Calculations on MgB2ZrO6 [R-3, rhombohedral] (-0.75% biaxial strain in the (0001) plane) with DFT-PBE yield a direction-averaged hole mass mh (harmonic mean) of 2.084 m_e, a strain energy of 1.122 meV/atom and an average in-plane stress (tensile positive) of -2.361 GPa.
With DFT-PBEsol, we obtain for Zn5Mg2O7 [Cm, monoclinic] (-1.2% biaxial strain in the (001) plane) a direction-averaged hole mass mh (harmonic mean) of 0.647 m_e, a strain energy of 2.505 meV/atom and an average in-plane stress (tensile positive) of -2.635 GPa.
Calculations on HgMg3S2Se2 [Cm, monoclinic] (on the lattice of Cd3HgS2Se2) with DFT (LDA) (remark: doubtful) yield a direction-averaged hole mass mh (harmonic mean) of 0.463 m_e.
With DFT-PBE, we obtain for NaAsSeTe [R3m, rhombohedral] (remark: doubtful) a direction-averaged hole mass mh (harmonic mean) of 0.517 m_e.
Calculations on Ti2HfSiO8 [Pmmm, orthorhombic] with DFT-PBE yield a direction-averaged hole mass mh (harmonic mean) of 2.327 m_e.
Calculations on AuK2As [Cmcm, orthorhombic] (-1% biaxial strain in the (001) plane) with DFT-PBEsol (remark: doubtful) yield a direction-averaged hole mass mh (harmonic mean) of 1.258 m_e.
Calculations on ZnMg5S6 [C2/m, monoclinic] (+2% uniaxial strain along [100], other dimensions held) with WC yield a direction-averaged hole mass mh (harmonic mean) of 0.698 m_e, a strain energy of 3.088 meV/atom and a uniaxial stress σ (positive in tension) of 2.798 GPa.
With DFT-PBEsol, we obtain for InAlO3 [R-3c, rhombohedral] a direction-averaged hole mass mh (harmonic mean) of 1.997 m_e.
With DFT-r2SCAN, we obtain for ZnCd3Te2Se2 [Amm2, orthorhombic] (-2.4% uniaxial strain along [001]) a direction-averaged hole mass mh (harmonic mean) of 0.230 m_e, a strain energy of 1.579 meV/atom and a uniaxial stress σ (positive in tension) of -0.623 GPa.
With DFT-PBE, we obtain for ordered Mg0.25Zn0.75O [Cm, monoclinic] (-1% uniaxial strain along [001]) a direction-averaged hole mass mh (harmonic mean) of 0.657 m_e, a strain energy of 0.443 meV/atom and a uniaxial stress σ (positive in tension) of -1.141 GPa.
With DFT (LDA), we obtain for In2GeSiO7 [Cm, monoclinic] (-2.25% biaxial strain in the (001) plane) a direction-averaged hole mass mh (harmonic mean) of 1.944 m_e.
Calculations on M'-type TaYO4 (at 5 GPa) with MS2 yield a direction-averaged hole mass mh (harmonic mean) of 1.888 m_e.
With DFT-PBEsol, we obtain for Mg2SSe [R-3m] (-1.2% biaxial strain in the (11-20) plane) a direction-averaged hole mass mh (harmonic mean) of 0.397 m_e, a strain energy of 2.626 meV/atom and an average in-plane stress (tensile positive) of -1.898 GPa.
With DFT-PBEsol, we obtain for perovskite ZnKF3 [Pm-3m, cubic] (-2.25% uniaxial strain along [001], other dimensions held) (remark: doubtful) a direction-averaged hole mass mh (harmonic mean) of 1.079 m_e and a uniaxial stress σ (positive in tension) of -3.540 GPa.
With DFT-PBEsol, we obtain for InAl7N8 [P3m1] a direction-averaged hole mass mh (harmonic mean) of 0.796 m_e.
With DFT-PBE, we obtain for NbLuO4 [P-4m2, tetragonal] a direction-averaged hole mass mh (harmonic mean) of 1.479 m_e.
Calculations on NiPt3Ti4Ge4 [R3m, rhombohedral] (-1.5% biaxial strain in the (0001) plane) with mBJ yield a direction-averaged hole mass mh (harmonic mean) of 0.806 m_e.
With DFT-PBE, we obtain for AlGaO3 [R3c, rhombohedral] a direction-averaged hole mass mh (harmonic mean) of 1.535 m_e.
Calculations on InZn2LiS4 [I-42m, tetragonal] (at 0.5 GPa) with DFT-PBE yield a direction-averaged hole mass mh (harmonic mean) of 0.469 m_e.
With PBE+D4, we obtain for cubic perovskite AlLaO3 (-3% uniaxial strain along [110]) (remark: doubtful) a direction-averaged hole mass mh (harmonic mean) of 0.913 m_e.
Calculations on CuInS2 [P63/mmc] with DFT-PBEsol (remark: doubtful) yield a direction-averaged hole mass mh (harmonic mean) of 0.723 m_e. In experiments on CuInS2 (roquesite, I-42d), the hole mass is 1.3 m_e (Hall effect).
With DFT (LDA), we obtain for NaBaZrBiO6 [F-43m] (remark: doubtful) a direction-averaged hole mass mh (harmonic mean) of 1.383 m_e.
With DFT (LDA), we obtain for SnGe5Se2Te4 [Cm, monoclinic] (+2% uniaxial strain along [001], other dimensions held) (remark: doubtful: the gap is so narrow that the bands may be inverted) a direction-averaged hole mass mh (harmonic mean) of 0.139 m_e.
Calculations on buetschliite (CaK2C2O6) (+4.5% uniaxial strain along [1-100], other dimensions held) with PBEsol+D3 yield a direction-averaged hole mass mh (harmonic mean) of 2.333 m_e, a strain energy of 9.690 meV/atom and a uniaxial stress σ (positive in tension) of 4.927 GPa.
With DFT-r2SCAN, we obtain for Zn6K2O7 [P42/mnm, tetragonal] (+1.5% biaxial strain in the (100) plane, other dimensions held) (remark: doubtful) a direction-averaged hole mass mh (harmonic mean) of 1.445 m_e.
Calculations on Al4InBN6 [P3m1, trigonal] with DFT-PBE yield a direction-averaged hole mass mh (harmonic mean) of 0.759 m_e.
With PBE+D3, we obtain for anatase-type SnO2 (+1.2% biaxial strain in the (001) plane) (remark: doubtful) a direction-averaged hole mass mh (harmonic mean) of 2.850 m_e.
Calculations on Y5LaO9 [Cm, monoclinic] (+1.6% biaxial strain in the (001) plane) with DFT (LDA) (remark: doubtful) yield a direction-averaged hole mass mh (harmonic mean) of 4.996 m_e.
With RPBE, we obtain for GaAl2InPAs3 [Pm, monoclinic] (+1% biaxial strain in the (001) plane) (remark: doubtful) a direction-averaged hole mass mh (harmonic mean) of 0.186 m_e.
With r2SCAN+rVV10, we obtain for ordered AlSe0.5S0.5 [R3m, rhombohedral] (at 4.5 GPa) a direction-averaged hole mass mh (harmonic mean) of 0.440 m_e.
Calculations on Zr2SrBaO6 [Amm2, orthorhombic] (+1.5% uniaxial strain along [010], other dimensions held) with DFT-PBEsol yield a direction-averaged hole mass mh (harmonic mean) of 1.299 m_e, a strain energy of 2.560 meV/atom and a uniaxial stress σ (positive in tension) of 4.074 GPa.
With PBE+D3(BJ), we obtain for a two-dimensional (2D) nanosheet of ordered Bi2S1.5Te1.5 a direction-averaged hole mass mh (harmonic mean) of 0.275 m_e.